DFT results

At the HSE06, as a correction to r2SCAN level, the (100) surface of Ca2Zr3O8 [C2/m] (atoms: as cut, against: SiC) shows an ionisation energy by HSE06 of 3.52 eV and an electron affinity by HSE06 of -1.88 eV.
According to HSE06, as a correction to r2SCAN+rVV10, InCuTe2 (110) [I-42d, #122] has an ionisation energy by HSE06 of 5.15 eV and an electron affinity by HSE06 of 4.13 eV.
At the HSE06, as a correction to r2SCAN+rVV10 level, ZnCu2GeTe3S (130) [Cm, #8] shows an ionisation energy by HSE06 of 4.92 eV and an electron affinity by HSE06 of 4.28 eV.
According to HSE06, as a correction to r2SCAN+rVV10, InBiO4 (010) [Cmmm, #65] has an ionisation energy by HSE06 of 8.75 eV and an electron affinity by HSE06 at the most stable face of 7.65 eV.
According to HSE06, as a correction to r2SCAN+rVV10, chalcopyrite GaCuSe2 (110) has an ionisation energy by HSE06 of 5.62 eV and an electron affinity by HSE06 of 4.23 eV. Experiment gives GaCuSe2 (I-42d) an electron affinity of 4 eV.
According to HSE06, as a correction to r2SCAN+rVV10, the (110) surface of zinc-blende MgSe [F-43m] has an ionisation energy by HSE06 of 6.89 eV and an electron affinity by HSE06 of 3.22 eV.
According to HSE06, as a correction to r2SCAN+rVV10, TaAuO3 (110) [C2/m, #12] (remark: about 0.3 eV less on a face of like energy) has an ionisation energy by HSE06 of 6.72 eV and an electron affinity by HSE06 at the most stable face of 4.14 eV.
According to HSE06, as a correction to r2SCAN+rVV10, Cs2SiAs2 (010) [Ibam, #72] (remark: about 0.5 eV less on a face of like energy) has an ionisation energy by HSE06 of 2.38 eV and an electron affinity by HSE06 of 0.60 eV.